DFT results

With GGA-PBEsol, we obtain for the (100) surface of ZrCoCu2 (space group I4/mmm) (3.6 Å film) a mean distance to the nearest neighbour of 2.390 Å, a distance between the film's outermost nuclei of 2.296 Å and a shortest distance between two atoms of 2.379 Å.